1. cubic AlP, Ir_Al center: r2SCAN Bader charge on Ir for defect charge state q = +2 -0.12 e, Bader charge on Ir for defect charge state q = +1 -0.12 e
2. magnesium zinc selenide (MgZn3Se4) (space group P-43m), Ir_Mg center, ordered alloy: r2SCAN Bader charge on Ir for defect charge state q = +3 0.34 e, Bader charge on Ir for defect charge state q = +2 0.33 e, Bader charge on Ir for defect charge state q = +1 0.29 e, Bader charge on Ir for defect charge state q = 0 0.24 e, Bader charge on Ir for defect charge state q = -1 0.02 e